Calculated properties

Ti3Se4Te2 [C2/m]
functional: r²SCAN+D3(BJ)
E_form: -1.15 eV/atom

EuHgPb [No. 186]
functional: HSE06 hybrid DFT
E_form: -0.57 eV/atom

bismuth antimonate [No. 65]
functional: RPA@r²SCAN
E_form: -1.36 eV/atom

LiNi5 [No. 155]
functional: RPA@PBEsol
remark: doubtful: it includes the strain energy of another functional's geometry
E_form: 0.00 eV/atom

5H-BaCrO3
functional: DFT (PBEsol)
remark: not the ground state
E_form: -2.44 eV/atom

Hf3PtTe8 [P-3m1]
functional: r²SCAN+D3(BJ)
E_form: -0.84 eV/atom

Cd2Hg4S5Se [No. 156]
functional: PET-OMat-S (machine-learned potential)
E_form: -0.29 eV/atom

La4Y2Si3Se3 [C2/m]
functional: HSE06 hybrid DFT
E_form: -1.50 eV/atom

As2Se3 [P-3m1]
functional: rev-vdW-DF2
E_form: -0.12 eV/atom
observed: As2Se3 (phase not stated): formation enthalpy = -102.51 kJ/mol (single crystal, 298.15 K)

ordered MnSb0.5As0.25P0.25 [No. 164]
functional: r2SCAN meta-GGA
E_form: -0.21 eV/atom

Sc4SiPS2 [Cccm]
functional: BEEF-vdW
remark: doubtful: it includes the strain energy of another functional's geometry
E_form: -1.53 eV/atom

Ni2CuIn2 [P-3m1]
functional: SCAN
remark: doubtful: it includes the strain energy of another functional's geometry
E_form: -0.06 eV/atom